At the HSE06-D3(BJ)//r2SCAN+rVV10 level, the etch step (*O)SiF3 + HF(g) → *OH + SiF4(g) (HF breaking the last Si-O back bond; once the site has reacted with 3 HF) on dehydroxylated α-quartz SiO$_2$(0001) with siloxane bridges (1.44 nm² cell) (remark: one edge is a state of the slab's back) shows a theoretical thin-slab energy gap before the reaction step, taking surface states into account of 7.43 eV, a pre-reaction highest occupied energy level of the slab with respect to vacuum of -9.52 eV, a position of the slab's lowest empty level prior to reaction, with the vacuum level set to zero of -2.09 eV, a theoretical energy gap E$_g$ of the thin slab with its surface states at the transition state of 7.41 eV, a theoretical electronic band gap of the thin slab model at the end of the step, including surface states, with any evolved gas removed of 7.26 eV and a vacuum-aligned highest occupied level of the product slab, free of gaseous products of -9.16 eV. According to HSE06-D3(BJ)//r2SCAN+rVV10, the etch step SF4(g) → F (on 1 Al) + SF3 (on 1 O) (SF4 breaking its S-F bond) on bare α-Al2O3(1-102) (1.22 nm² cell) has a theoretical thin-slab energy gap before the reaction step, taking surface states into account of 5.75 eV, a pre-reaction highest occupied energy level of the slab with respect to vacuum of -7.39 eV, a position of the slab's lowest empty level prior to reaction, with the vacuum level set to zero of -1.64 eV and a theoretical E$_g$ of the thin slab with adsorbed products, surface states included of 5.23 eV. According to HSE06-D3(BJ)//r2SCAN+rVV10, the etch step F2(g) → F (on the site's own Si and its neighbour Si) + F (on the site's own Si), with the surface's Si-Si (the named bond) parted (the first reaction of F2 near the Si-Si chain bond of (*Si)(*SiF)SiF2; once the site has reacted with 1 F2) on Si(110), with one F on each top Si atom (1.25 nm² cell) (remark: its k-points omit Γ, so the gap may be too wide) has a theoretical thin-slab energy gap before the reaction step, taking surface states into account of 2.45 eV, a pre-reaction highest occupied energy level of the slab with respect to vacuum of -7.45 eV, a position of the slab's lowest empty level prior to reaction, with the vacuum level set to zero of -4.99 eV and a theoretical E$_g$ of the thin slab with adsorbed products, surface states included of 2.44 eV. According to HSE06-D3(BJ)//r2SCAN+rVV10, the etch step (*N)SiCl3 + Cl2(g) → *NCl + SiCl4(g) (Cl2 breaking the last Si-N back bond; once the site has reacted with 2 HCl) on β-Si$_3$N$_4$(0001) with 6.0 × 10¹⁴ Cl/cm² and 6.0 × 10¹⁴ NH/cm² (1.50 nm² cell) (remark: includes the strain of a crowded layer; one edge is a state of the slab's back) has a theoretical thin-slab energy gap before the reaction step, taking surface states into account of 5.01 eV, a pre-reaction highest occupied energy level of the slab with respect to vacuum of -7.13 eV, a position of the slab's lowest empty level prior to reaction, with the vacuum level set to zero of -2.12 eV, a theoretical energy gap E$_g$ of the thin slab with its surface states at the transition state of 3.13 eV, a theoretical electronic band gap of the thin slab model at the end of the step, including surface states, with any evolved gas removed of 4.86 eV and a vacuum-aligned highest occupied level of the product slab, free of gaseous products of -6.96 eV. At the HSE06-D3(BJ)//r2SCAN+rVV10 level, the etch step *OH + *OH → *O + H2O(g) (H2O forming from OH and a neighbouring OH; once the site has reacted with 2 HCl) on pristine monoclinic ZrO$_2$(001) (1.07 nm² cell) (remark: the initial surface may have a lower form; the surface is metastable, as it has a lower form) shows a theoretical thin-slab energy gap before the reaction step, taking surface states into account of 5.06 eV, a pre-reaction highest occupied energy level of the slab with respect to vacuum of -8.52 eV and a position of the slab's lowest empty level prior to reaction, with the vacuum level set to zero of -3.46 eV. At the HSE06-D3(BJ)//r2SCAN+rVV10 level, the etch step (*Ge)SiBr3 + HBr(g) → *GeH + SiBr4(g) (HBr breaking the last Si-Ge back bond) on Ge(111), with one H on each top Ge atom (1.25 nm² cell) (remark: its k-points omit Γ, so the gap may be too wide) shows a theoretical thin-slab energy gap before the reaction step, taking surface states into account of 1.82 eV, a pre-reaction highest occupied energy level of the slab with respect to vacuum of -5.17 eV, a position of the slab's lowest empty level prior to reaction, with the vacuum level set to zero of -3.35 eV, a theoretical electronic band gap of the thin slab model at the end of the step, including surface states, with any evolved gas removed of 1.82 eV, a vacuum-aligned highest occupied level of the product slab, free of gaseous products of -4.87 eV and an E$_{LUMO}$ of the reacted slab (E$_{vac}$ = 0, any gas product removed) of -3.06 eV.